Computed values

According to optB88-vdW//rev-vdW-DF2, the reaction CH3N(C)CHCN(CH)CH3* + O* → CH3N(C)CHCN(C)CH3* + OH* on Co(0001) (remark: not checked against measurements) has a surface reaction energy ΔE, each adsorbate in its own cell of 0.00 eV.
At the HSE06 hybrid DFT level, the H-Sb pair (H<sub>i</sub>–Sb<sub>Si</sub>) in silicon (Si) (most favourable atomic arrangement for each defect charge) (remark: the pair may not be bound) shows a (2+/0) transition level above the valence band of 0.04 eV, a ∂(ε(+2/0) − E<sub>VBM</sub>)/∂P of -24 meV/GPa and a pressure derivative of the (+2/0) level depth below the conduction-band minimum of 7 meV/GPa.
According to rev-vdW-DF2 on r2SCAN+rVV10 geometries, the reaction Si-O + H2O → Si-OH + H-O of one molecule with one Si-O bond in OSG (SiCOH) with one methyl group per three Si atoms (modeled as Si<sub>30</sub>C<sub>10</sub>O<sub>55</sub>H<sub>30</sub>) (for one 1.62 Å Si–O bond chosen for its low-energy transition state, attacked Si coordinated by 4 O, leaving O by 2 Si, Si–O–Si angle 122°) (remark: the same calculation in r2SCAN+rVV10 missed its lab check on reaction energies; the glass is a bond-switching model) has a reaction energy relative to the gas-phase molecule and the pristine glass (negative = exothermic) of -0.18 eV.
At the r2SCAN on r2SCAN+rVV10 geometries level, a C atom (bonded to 3 H, and to Al of the surface) of intact adsorbed AlMe3 on amorphous Al2O3 with 7.2 F per nm² (coverage 0.90 per nm²) (remark: one small patch, and a learned potential made the glass; the surface is metastable, as it has a lower form; partly dissociated, with a bond stretched by over 18%; at best metastable, as a reacted form is lower; a bond of the surface opens) shows a Q<sub>Bader</sub> of C (ground state) of -0.62 e, a QTAIM charge of C in the presence of the core hole, including the hole's charge of -1.43 e and an increase in the adsorbate's Bader electron population with the core hole (an overestimate of the charge transfer) of 0.14.
According to a collision-limit estimate on CCSD(T)//PBE0-D3(BJ), the gas-phase reaction Fe(vtms)(CO)4 → Fe(CO)4 + SiMe3(vinyl) (vtms: vinyltrimethylsilane) (remark: not checked against measurements; a ground state's spin is unsure; a large T1 diagnostic) has a maximum possible log10 k∞ at 200 °C, k∞ in s⁻¹ of 2.7, a maximum possible log10 k∞ at 300 °C, k∞ in s⁻¹ of 5.9 and a maximum possible log10 k∞ at 400 °C, k∞ in s⁻¹ of 8.2.
According to LAK + defect scattering theory, a substitutional Ru impurity at the Ni site (RuNi) in Ni<sub>2</sub>Al<sub>3</sub> (P-3m1) (remark: not checked against measurements) has a Δρ<sub>0</sub>,avg/c in the dilute limit of 9.17 μΩ cm per at.%.
At the ωB97X-D3(BJ) level, the gas-phase formation of InH(CH<sub>3</sub>)<sub>2</sub> and SiHCl<sub>2</sub>CH<sub>3</sub> from In(CH<sub>3</sub>)<sub>3</sub> and SiH<sub>2</sub>Cl<sub>2</sub> via ligand exchange shows an activation entropy ΔS‡ at 298 K and 1 bar for the singlet pathway from isolated reactants of -195.7 J/(mol K) and a ZPE contribution to ΔH‡ relative to the separated reactants on the singlet surface of 8.5 kJ/mol.
According to HSE06 on r2SCAN geometries, a Zn atom (bonded to 4 O; 2.90 Å from the defect) at an O vacancy (charge +2; the missing O was bonded to 3 In; nearest metals In at 1.9 Å, In at 2.1 Å, In at 2.6 Å, Zn at 2.9 Å and Zn at 3.3 Å) in amorphous indium zinc oxide with an atomic In:Zn ratio of 1:1 (remark: such values missed their lab check; a learned potential made the glass) has a C_Q (e²qQ/h) of ⁶⁷Zn of 22.2 MHz.
According to r2SCAN with half a core hole, an O atom (neighbours Zn at 2.01 Å (which has 4 O), Zn at 2.03 Å (4 O), In at 2.14 Å (5 O), In at 2.22 Å (5 O)) in amorphous In-Ga-Zn oxide (In:Ga:Zn = 1:1:4) (defect-free, quenched sample 1, 1 eV broadening, energy scale calibrated to ZnO's measured peak) (remark: such values missed their lab check; a learned potential made the glass) has an O K-edge onset energy (σ = 0.25 Mb) of 531.69 eV, an O K-edge XAS centroid (528–548 eV) of 538.23 eV and an E<sub>peak</sub> of the O K-edge absorption (single peak) of 535.8 eV.
According to HSE06 (relaxed in HSE06), self-trapped holes (a peroxide at charge +2) in amorphous In-Ga-Zn oxide (In:Ga:Zn = 1:1:2) (on atoms within a few Å of an O site at the top of the valence band, originally bonded to Zn at 1.88 Å, Zn at 1.90 Å, Zn at 1.91 Å) (remark: a learned potential made the glass; not checked against measurements, and a related check on crystals missed; one site in one model; includes a lasting rearrangement of the glass) has an effective two-electron correlation energy (U_eff) of -0.05 eV.
According to r2SCAN+rVV10, a shorted capacitor of monoclinic (P21/c) Hf0.5Zr0.5O2 (001) between Ti-ended TiN(111) electrodes (8 cation planes thick, ordered alloy, clamped to the polar phase's lattice, twofold axis a along the polar phase's long axis, rock-salt TiN strained to fit the film, abrupt single-domain model) (remark: not checked against measurements; the reference film became distorted at an interface) has a relative energy (same capacitor with a polar film = 0) of 17 meV per formula unit and a part of the energy relative to the polar capacitor that comes from the two interfaces and the field of 0.50 J/m².
According to RPBE//rev-vdW-DF2, atomic Ni adsorbed on Al/Ni-terminated NiAl(110) precovered with 2.4 Ni(Cp) per nm² (1.64 nm² surface supercell) (remark: the same calculation in rev-vdW-DF2 missed its lab check on clean surfaces) has a formation energy, Ni(s) reference of 0.55 eV.
According to a collision-limit estimate on ωB97M-V//PBE0-D3(BJ), the gas-phase reaction GaMe2F → GaMe2 + F (remark: not checked against measurements) has a maximum possible log10 k∞ at 200 °C, k∞ in s⁻¹ of -45.3, a maximum possible log10 k∞ at 300 °C, k∞ in s⁻¹ of -34.5 and a maximum possible log10 k∞ at 400 °C, k∞ in s⁻¹ of -26.8.
At the LAK on r2SCAN geometries level, an O atom (bonded to 1 In and 2 Ga; 1.68 Å from the defect) at an O vacancy holding two H (charge +2; as one H on metal and a hydroxyl; the missing O was bonded to 1 In, 1 Ga and 2 Zn; nearest metals In at 1.8 Å, Zn at 2.0 Å, Zn at 2.2 Å, Ga at 2.4 Å and Zn at 3.6 Å) in amorphous mixed oxide of indium, gallium and zinc in the atomic proportions 2:1:1 (remark: such values missed their lab check; a learned potential made the glass) shows an oxygen-17 quadrupolar coupling C_Q of -3.44 MHz.
At the r2SCAN meta-GGA level, an interstitial H atom (H<sub>i</sub>) in h-boron nitride (at the measured lattice, charge +1, atom: B with 3 N at 1.42 to 1.53 Å, 2.0 Å from the defect) shows a QTAIM atomic charge of B in the ground state of 2.21 e and a Bader charge difference Δq of B (defective minus pristine crystal) of -0.01 e.
At the r2SCAN meta-GGA level, 3C-SiC (F-43m) with Ga on 1.56% of the Si sites (7.6×10²⁰ cm⁻³) (periodic array of neutral dopants, at the undoped r2SCAN lattice) (remark: the same calculation in HSE06 missed its lab check) shows a change in conductivity effective mass on including SOC (pristine host, rigid-band model, same hole density) of 1 %.